First-principles data

rev-vdW-DF2//r²SCAN+rVV10 predicts that the etch reaction MgCl2(s) + CH3OH(g) → MgCl(OCH3)(g) + HCl(g) of bulk MgCl2 in R-3m (remark: only r2SCAN+rVV10 has a lab check's verdict) has an overall ΔE per removed atom of 3.20 eV.

PBE0-D3(BJ)//ωB97X-D3(BJ) gives gaseous Au(CNMe) (name: (methyl isocyanide)gold) (remark: not checked against measurements) a vertical IP of 6.44 eV, an adiabatic ionization energy of 6.33 eV, an adiabatic EA with the anion optimized to a complex of weakly interacting fragments of 1.56 eV and a vertical detachment energy (VDE) of the anion as a loosely bound fragment complex of 2.56 eV.

HSE06 on r²SCAN geometries predicts that an In atom (bonded to 5 O and 1 H; to 6 O without the defect; 2.26 Å from the defect) at an O vacancy holding one H (charge +1; as H on metal; the missing O was bonded to 3 In and 1 Zn; nearest metals In at 2.1 Å, In at 2.3 Å, Zn at 2.3 Å, In at 2.4 Å and Zn at 3.2 Å) in amorphous indium gallium zinc oxide with an atomic ratio of In:Ga:Zn = 4:2:3 (remark: such values missed their lab check, which had only other elements; a learned potential made the glass) has an indium-115 quadrupolar coupling C_Q of 307 MHz.

B3LYP-D4/C-PCM with no outer waters predicts that aqueous [Cu(OH)4]⁻ (square planar, singlet) has a Cu–OH bond length of 1.837 Å.

PBE0-D3(BJ)//ωB97X-D3(BJ) predicts that the gas-phase dissociative ionization e⁻ + SnMe(OMe)3 → Sn(OMe)3 + CH3⁺ + 2 e⁻ (remark: not checked against measurements) has a 0 K thermochemical threshold energy of 12.74 eV.

r2SCAN meta-GGA gives Cl on O's site in amorphous Ga-Zn oxide (Ga:Zn = 5:1) (charge +1, as a chloride ion, with Cl bonded to Zn at 2.33 Å, Ga at 2.38 Å, Zn at 2.44 Å) (remark: a learned potential made the glass) an ω_max of the defect (harmonic, host fixed) of 316 cm⁻¹ and a net atomic charge of that Cl from Bader analysis of -0.66 e.

scalar-relativistic r²SCAN predicts that the isolated neutral Se–Br diatomic system (minimum-energy electronic state among those found) has a highest occupied one-electron energy level at an internuclear separation of 0.7 Å of -2.71 eV, a highest occupied one-electron energy level at an internuclear separation of 0.8 Å of -2.78 eV, a highest occupied one-electron energy level at an internuclear separation of 0.9 Å of -2.89 eV, a highest occupied one-electron energy level at an internuclear separation of 1 Å of -3.02 eV, a highest occupied one-electron energy level at an internuclear separation of 1.1 Å of -3.16 eV and a highest occupied one-electron energy level at an internuclear separation of 1.2 Å of -3.33 eV.

B2GP-PLYP-D3(BJ)//ωB97X-D3(BJ) gives gaseous CoCp(CO)(NH3) (name: ammine(carbonyl)(cyclopentadienyl)cobalt) (remark: a ground state's spin is unsure; spin-contaminated) an electronic energy of the singlet state with respect to the triplet state of -1.28 eV.

DFT (PBEsol) predicts that α-PbO2-type TiO2 with 2 Y for Ti and 1 O vacancy in 16 formula units (lowest arrangement found, stress-free) (remark: the same calculation in r2SCAN+rVV10 missed its lab check; the rutile cell is partly reconstructed; the rutile cell can't hold a distortion that may lower it; the α-PbO2-type cell is partly reconstructed; these methods wrongly put other TiO2 phases below rutile; the α-PbO2-type cell's phonons weren't tested) has an E_rel (rutile reference) of -41.0 meV per formula unit.

HSE06 hybrid DFT predicts that the La_Hf-H_i associate in m-hafnia (μ_tot(q = 0) = 0 μB, μ_tot(q = -1) = 1 μB) (remark: one charge is never the lowest (negative U); the host also self-traps holes; such energies were too low in their lab check) has a vertical transition energy for radiative hole capture, initial charge state -1 of 4.61 eV.

harmonic transition-state theory on rev-vdW-DF2 predicts that the reaction Si2Cl6* → SiCl2SiCl3* + Cl* on Si-terminated CoSi2(111) precovered with 2.0 Co(Cp) per nm² (simulation cell of 1.49 nm² in the surface plane) (remark: this method missed its lab check on clean surfaces' barriers; the barrier may be too low, as DFT didn't follow the whole path) has a log10 of the forward rate coefficient in s⁻¹ at 200 °C of 5.1, a log10 of the forward rate coefficient in s⁻¹ at 300 °C of 6.6, a log10 of the forward rate coefficient in s⁻¹ at 400 °C of 7.6, a log10 of the site-normalized backward rate constant in s⁻¹ at unit coverages, 300 °C of -6.7 and a log10 of the reactive sticking probability at 300 °C, assuming no blocking by the layer of -5.3.

r2SCAN meta-GGA gives N_i in 4H-silicon carbide (4H host, defect charge -1) a Bader partial charge q on one carbon atom lying 2.6 Å from the defect center of -2.72 e, a Bader partial charge q on one carbon atom lying 2.7 Å from the defect center of -2.71 e, a mean QTAIM charge q(C) of 2 atoms 2.9 Å from the centre of the defect of -2.77 e, a Bader partial charge q on one silicon atom lying 2.9 Å from the defect center of 2.74 e, a Bader partial charge q on one carbon atom lying 3.2 Å from the defect center of -2.73 e and a Bader partial charge q on one silicon atom lying 3.2 Å from the defect center of 2.72 e.

r2SCAN meta-GGA predicts that an extra Cu atom in amorphous SiO2 with one OH group to six Si (charge 0, mean over cells) (remark: the glass is a bond-switching model) has a Bader atomic charge of Cu at the TS of the hop of 0.71 e, a N↑ − N↓ at the saddle point of migration of 1 Bohr magnetons, a nearest-neighbor distance of Cu at the transition state of migration of 1.49 Å and a host strain energy at the saddle point of the hop of 5.07 eV.

r2SCAN meta-GGA predicts that an O atom (bonded to 4 Ga; 2.85 Å from the defect) at an O vacancy (charge 0; the missing O was bonded to 3 Ga; nearest metals Ga at 1.5 Å, Ga at 1.7 Å, Ga at 2.0 Å, Ga at 2.8 Å and Ga at 3.1 Å) in amorphous Ga2O3 (remark: such values missed their lab check; a learned potential made the glass) has an electric quadrupole coupling constant C_Q of the O-17 nucleus of 3.05 MHz and an electric-field-gradient (EFG) asymmetry η of 0.22.

RPBE predicts that C segregated to the Σ11 (332)[1-10] symmetric tilt GB in face-centred cubic Cu (0.83 solute atoms/nm²) (remark: the same calculation in r2SCAN missed its lab check) has an impurity segregation energy at its preferred segregation site, relative to its preferred site in bulk copper (negative if bound) of -0.64 eV.

harmonic transition-state theory on rev-vdW-DF2 gives SiHN(C(CH3)(NCH3))(CH3)* → SiN(C(CH3)(NCH3))(CH3)* + H* on the Rh(111) surface (remark: this method missed its lab check on barriers; no saddle, as the path falls straight to the products) a log10 of the forward rate coefficient in s⁻¹ at 200 °C of 12.1, a log10 of the forward rate coefficient in s⁻¹ at 300 °C of 12.2, a log10 of the forward rate coefficient in s⁻¹ at 400 °C of 12.3 and a log10 of the site-normalized backward rate constant in s⁻¹ at unit coverages, 300 °C of 9.9.

ωB97X-D3(BJ) gives the transition state (TS) of SiCl(CH3)3(g) + HOSiH2OSiH2OH(g) → Si(CH3)3(OSiH2OSiH2OH)(g) + HCl(g) (singlet path; second reactant: a molecular model of a pair of neighbouring silanols; surface modeled: silica) a Si-Cl distance (breaking bond) of 2.40 Å, a MBO(Si–Cl) for the breaking bond of 0.65, a H-O distance (breaking bond) of 0.98 Å, a MBO(H–O) for the breaking bond of 0.84, an incipient Si–O bond distance of 2.10 Å and a MBO(Si···O) for the bond being formed of 0.46.

r²SCAN ΔSCF on r²SCAN+rVV10 geometries predicts that an O atom (bonded to H and O, and to Si of the surface) of intact adsorbed H2O2 on bare, unpassivated NiSi(010) (space group No. 62, Pnma setting, b shortest) (coverage = 0.89/nm2) (remark: not checked against measurements; the thin slab distorts; the surface is metastable, as it has a lower form; at best metastable, as a reacted form is lower) has an O 1s BE shift from O bonded to H and O in H2O2 vapor, with the adsorbate-free surface's WF added of -2.52 eV, an initial-state part of the O 1s shift (relative to O bonded to H and O in gaseous H2O2, after adding the adsorbate-free surface's work function) of 2.57 eV and a final-state (screening) part of the O 1s shift (relative to O bonded to H and O in gaseous H2O2, after adding the adsorbate-free surface's work function) of -5.09 eV.

transition-state theory on r²SCAN+rVV10 predicts that the reaction O-H* + MoO2Cl2 → O-MoO2Cl* + HCl at a full inhibitor layer of 3-hexyne (bound by hexyne + H* → C6H11*; 2.7 per nm²), less one molecule per cell, on amorphous TiO2 with 4.1 OH per nm² (1.46 nm² cell, gas at 10 Pa) (remark: not checked against measurements; one patch of a glass that a learned potential made; the separated products may be too high; with estimated vibrations) has an Arrhenius activation energy of the gaseous product's desorption step, 400 °C of 0.40 eV, a log10 of the pre-exponential factor for product desorption in s⁻¹ at 400 °C of 15.0 and a log10 of the rate coefficient for desorption of the gaseous product in s⁻¹ at 400 °C of 12.0.

r2SCAN meta-GGA predicts that an O atom (bonded to 1 In, 2 Ga and 1 Zn; to 1 In and 2 Ga without the defect; 3.71 Å from the defect) at interstitial H (charge -1; as a hydroxyl; nearest metals In at 2.5 Å, In at 2.7 Å, Ga at 2.8 Å, In at 2.8 Å and In at 2.9 Å) in amorphous indium gallium zinc oxide with an atomic ratio of In:Ga:Zn = 2:2:1 (remark: not checked against measurements; a learned potential made the glass; metals trap two of the electrons, and in HSE06 such forms are almost never as stable as charge +1; without the cell's charged background, about 0.2 eV higher per unit of positive charge; with the core hole its sign may differ) has an O 1s BE shift (initial state only) vs. mean O BE of the defect-free film of -0.04 eV and an O 1s binding energy shift without final-state effects, relative to the same atom in the absence of the defect of -0.26 eV.

r²SCAN+rVV10 predicts that a (100) superlattice of rutile TiO2 and HfO2 (3 and 3 cation planes in turn, stress-free, space group P2) (remark: not checked against measurements) has a proportion of the valence band edge derived from oxygen states of 0.99, a CBM Ti fraction of 0.93 and a CBM O fraction of 0.05.

binary-encounter-Bethe (BEB) theory on Hartree-Fock orbitals with an ωB97M-V threshold predicts that gaseous BH(OH) (name: hydrido(hydroxo)boron) (remark: not checked against measurements) has a 70 eV total electron ionisation (EI) cross-section of 4.07 Å², a 100 eV total electron ionisation (EI) cross-section of 4.01 Å², a 200 eV total electron ionisation (EI) cross-section of 3.25 Å², a 500 eV total electron ionisation (EI) cross-section of 1.95 Å² and a 1000 eV total electron ionisation (EI) cross-section of 1.20 Å².

r²SCAN+rVV10 gives one cesium atom on an unsupported, defect-free monolayer of 1H-WS2 (at the relaxed adatom position) (remark: the spin state depends on the k-mesh) a Hirshfeld spin moment of Cs of 0.00 Bohr magnetons and a total magnetic moment of 1 Bohr magnetons.

optB88-vdW//rev-vdW-DF2 gives breakdown of Al(CH3)Cl2 already adsorbed on tungsten (110) into AlCl2* and CH3* (remark: this method puts whole depositions too far uphill; a pose with a barely broken bond is lower) a ΔEr (each adsorbed species calculated separately) of 0.03 eV.